Formula & Space group & Case & Functional & Remark & Result & experiment \\
\hline
BeAg2TiS4 & I-42m & -1% [100] uniaxial strain & TPSSh & - & calculated direct band gap 1.969 eV; ΔE vs. the undeformed cell 0.228 meV atom⁻¹; longitudinal stress in uniaxial tension (+) or compression (−) -0.336 GPa & - \\
SiGe & P6_3mc & - & r²SCAN & - & calculated energy gap 0.74 eV & Si0.5Ge0.5 (alloy, amorphous): optical gap = 1.45 eV (film, hydrogenated a-Si,Ge:H, about 50 at.% Ge, glow discharge, Tauc plot) \\
BaSrSn2N4 & I-4 & +1% axial strain along [110] at fixed cross-section & r²SCAN & - & ΔE vs. the undeformed cell 0.820 meV atom⁻¹; longitudinal stress in uniaxial tension (+) or compression (−) 1.472 GPa & - \\
HfAg5 & P4/mmm & (001) in-plane biaxial strain of +2% & GGA-PBEsol & without LO-TO splitting & highest-frequency Γ mode without LO–TO splitting 175 cm⁻¹ & - \\
Cd2Zn4SeS5 & P1 & - & HSE & - & average volume per atom 22.2 Å³ per atom & - \\
PdNiGe & P4/nmm & +1% axial strain along [001] at fixed cross-section & GGA-PBEsol & - & (ρλ)_c 32.56 10⁻¹⁶ Ω m²; ΔE vs. the undeformed cell 1.299 meV atom⁻¹; longitudinal stress in uniaxial tension (+) or compression (−) 3.041 GPa & - \\
Ir2CuAl4 & R-3m & sheared by +0.75% between the [1-100] and [11-20] axes & r²SCAN & - & calculated energy gap 0.00 eV & - \\
TiIr & Cmmm & +0.75% biaxial strain in the (001) plane & r²SCAN & without LO-TO splitting & highest-frequency Γ mode without LO–TO splitting 298 cm⁻¹ & - \\